First-principles data

According to WC, Al₃Nb₂ [Fdd2, No. 43] has a calculated band gap E_g of 0.00 eV.

At the HSE06+D3(BJ) level, ordered InAlTe₁.₅S₁.₅ [Cm, No. 8] shows an effective mass of electrons of 0.53 m0.